Simulation summary

## the gas-phase ion-pair formation e⁻ + Sb(OMe)3 → Sb(OMe)2⁺ + OCH3⁻ + e⁻
ωB97M-V//ωB97X-D3(BJ) results
remark: not checked against measurements
thermochemical threshold energy at 0 K: 8.74 eV

## SiOCH model surface of methylated a-SiO2 (2.8 Si-CH3/nm², 1.4 OH/nm²), aniline adsorbed, supercell area of 1.45 nm²
optB88-vdW//r²SCAN+rVV10 results
remark: not checked against measurements; one patch of a glass that a learned potential made; the slab may have a lower form
molecular adsorption energy (negative if bound): -1.13 eV

## the gas-phase reaction AsH2(OtBu) → AsH + tBuOH
ωB97M(2)//PBE0-D3(BJ) results
remark: not checked against measurements
reaction enthalpy at 298 K: 131.1 kJ/mol

## reaction NH2* → NH* + H* on Rh(111) precovered with 7.9 NH per nm², A = 1.01 nm²
harmonic transition-state theory on r²SCAN+rVV10//rev-vdW-DF2 results
remark: the same calculation in rev-vdW-DF2 missed its lab check on clean surfaces' barriers; the layer rearranges into a higher form than its reference, and a lower one may exist; the barrier may be too high, as the path starts above the reactants' lowest state; the slab's lower magnetic state isn't used
log10 of the forward rate constant in s⁻¹ (200 °C): -0.7
log10 of the forward rate constant in s⁻¹ (300 °C): 1.7
log10 of the forward rate constant in s⁻¹ (400 °C): 3.4

## wurtzite Al0.67Sc0.33N with Ca on 2.08% of the cation sites and Hf on 2.08% of the cation sites, stress-free, one quasi-random Al30Sc16HfCaN48 cell, lowest unconstrained path found for polarization reversal in 48 formula units
HSE06 on r²SCAN+rVV10 geometries results
theoretical band gap (at the transition state): 2.74 eV

## splitting of BH(NH3)⁺ in vacuum into neutral BH and the NH3 cation
ωB97M-V//ωB97X-D3(BJ) results
remark: not checked against measurements
dissociation energy at 0 K: 4.55 eV

## 4H-silicon carbide, substitutional chromium impurity at the silicon site, Si_k site, net magnetic moment 2 μB when the charge is 0 and 3 μB when it is -1
DD-r²SCAN results
remark: such values missed their lab check
relaxation energy (charge 0, from the geometry of charge -1): 0.41 eV
Huang Rhys factor (charge 0, from the geometry of charge -1): 5.4
effective phonon energy (charge 0, along the 0/-1 configuration coordinate): 68 meV
relaxation energy (charge -1, from the geometry of charge 0): 0.41 eV
Huang Rhys factor (charge -1, from the geometry of charge 0): 5.5
effective phonon energy (charge -1, along the 0/-1 configuration coordinate): 67 meV

## the reaction CH3C(O)2CC(C)O* → CH3C(O)O* + CC(C)O* on Mo(110)
harmonic transition-state theory on RPBE//rev-vdW-DF2 results
log10 of the forward rate constant in s⁻¹ (200 °C): 7.7
log10 of the forward rate constant in s⁻¹ (300 °C): 8.7
log10 of the forward rate constant in s⁻¹ (400 °C): 9.4
log10 of the backward rate constant in s⁻¹ (300 °C, per site at unit coverages): 7.3

## bare GaP(110), recoil ejection of P from the surface, kick along the outward normal to the P atom, which has 3 P-Ga bonds to the surface and lies 0.01 Å below the highest atom, 1.25 nm² cell at 0 K, one trajectory after a recoil of 8.15 eV
r²SCAN molecular dynamics results
rise of the P (at 88.89 fs): 3.50 Å

## substitutional tungsten (W_In) near the interface in an amorphous Al2O3-on-In3GaZn2O8 stack, both layers amorphous, in the amorphous In3GaZn2O8, 2.5 Å away from interface 1
r²SCAN results
remark: one site in one model; one charge is only metastable; the glass itself may hold the carrier; the same calculation in HSE06 missed its lab check
transition level above valence band of amorphous In3GaZn2O8 (+3/+2): 1.65 eV

## gas-phase electron-impact dissociative ionization ZnF2 + e⁻ → F⁺ + ZnF + 2e⁻
ωB97M-V//ωB97X-D3(BJ) results
remark: not checked against measurements
thermochemical threshold energy at 0 K: 22.55 eV

## Si-terminated IrSi(011) slab (axes b < a < c) carrying adsorbed CO2
detailed balance with unit sticking on rev-vdW-DF2 results
remark: this method missed its lab check on binding energies
log10 of the desorption rate constant in s⁻¹ (200 °C): 6.3
log10 of the desorption rate constant in s⁻¹ (300 °C): 8.0
log10 of the desorption rate constant in s⁻¹ (400 °C): 9.2

## a-SiCN:H with 39 at.% H (modeled as Si36N22C28H54), reaction Si-H + H2O → Si-OH + H2 of one molecule with one Si-H bond, scissile bond 1.49 Å, one site picked for a low-lying TS, Si reaction center bound to 1 H, 2 N and 1 C, departing H bound to 1 Si
r²SCAN on r²SCAN+rVV10 geometries results
remark: the same calculation in r2SCAN+rVV10 missed its lab check on reaction energies; the glass is a bond-switching model
reaction energy (from the free gas and the empty glass, with the by-product removed to the gas, negative if favourable): -1.08 eV

## underdense amorphous InGaZnO4 of density 5.24 g/cm³, O atom (bonded to 1 In, 1 Ga and 2 Zn; 3.29 Å from the defect) at an O vacancy (charge 0; the missing O was bonded to 1 Ga and 2 Zn; nearest metals Ga at 1.4 Å, Zn at 1.6 Å, Zn at 2.4 Å, Zn at 3.2 Å and In at 3.5 Å)
r²SCAN results
remark: not checked against measurements; a learned potential made the glass; with the core hole its sign may differ
initial-state O 1s binding-energy shift (relative to its element's mean in the defect-free film): 0.26 eV
initial-state O 1s binding-energy shift (relative to the same atom without the defect): -0.04 eV

## Hf(NH2)Cl2(a) → HfCl2(a) + NH2(a), HfN(100), Hf/N termination
harmonic transition-state theory on RPBE//rev-vdW-DF2 results
remark: the program warned about an electronic state
log10 of the backward rate constant in s⁻¹ (300 °C, per site at unit coverages): 9.0

## gas-phase reaction Ti(NiPr2)(OMe)3 → Ti(NHiPr)(OMe)3 + propene
r²SCAN-D4//PBE0-D3(BJ) results
remark: not checked against measurements
activation enthalpy at 298 K (one step): 265.1 kJ/mol